Simulation summary

Calculations on YScO3(001) [Pnma] deposited on PrScO3(100) [Pnma] with r2SCAN+rVV10 yield an interface separation energy of 2.93 J/m^2, a closest atomic contact across the interface of 2.04 Å and an interfacial dipole energy of -0.06 eV.
Calculations on the TiN(001)/zinc blende-structured SiC(110) interface with r2SCAN+rVV10 (remark: this method failed its lab check) yield a work of interfacial separation per unit area of 1.75 J/m^2, a work of adhesion (capped at twice the metal surface energy) of 1.75 J/m^2 and a contact angle (CA) of 91 deg.
With r2SCAN+rVV10, we obtain for ScNi2(100) [Fd-3m] deposited on Y2BiO2(001) [I4/mmm] an interface separation energy of 2.48 J/m^2, a closest atomic contact across the interface of 2.54 Å and a contact potential difference of -1.40 eV.
With r2SCAN+rVV10, we obtain for Ag(001) on IrO2(110) (rutile structure) a work of interfacial separation per unit area of 1.84 J/m^2, a work of adhesion (capped at twice the metal surface energy) of 1.84 J/m^2, a contact angle (CA) of 65 deg and an equilibrium interface separation d_eq of 1.54 Å.
Calculations on the CoAl(110)/SrO(001) interface with r2SCAN+rVV10 (remark: this method failed a lab check: a work of adhesion's change between two substrates) yield a work of interfacial separation per unit area of 0.90 J/m^2, a work of adhesion (capped at twice the metal surface energy) of 0.90 J/m^2 and a contact angle (CA) of 132 deg.
Calculations on Ag(110) [Fm-3m] deposited on ZnV2O6(001) [C2/m] with r2SCAN+rVV10 (remark: this method failed a lab check: work of separation) yield an interface separation energy of 0.72 J/m^2.
Calculations on I4/mmm Sr2ZnN2(001) on P31c Si3N4(10-10) with r2SCAN+rVV10 yield an interface separation energy of 2.49 J/m^2, a closest atomic contact across the interface of 1.64 Å and an interfacial dipole energy of -2.06 eV.
With r2SCAN+rVV10, we obtain for P213 RhSi(110) on F-43m CdTe(110) (remark: this method failed a lab check: work of separation) an interface separation energy of 0.93 J/m^2.